Simulation summary

With PBEsol+DMFT, we obtain for MgSe3Ti in R-3 a maximum long-time d-shell magnetic moment in the paramagnetic phase of 0.016 μB and a highest instantaneous on-site magnetic moment of the d electrons of 1.440 μB.